According to PET-OMat-S (machine-learned potential), hexagonal YZn3Al2 (P6/mmm) has a lowest Γ-point phonon frequency excluding acoustic modes (imaginary reported as negative) of 39.09 1/cm.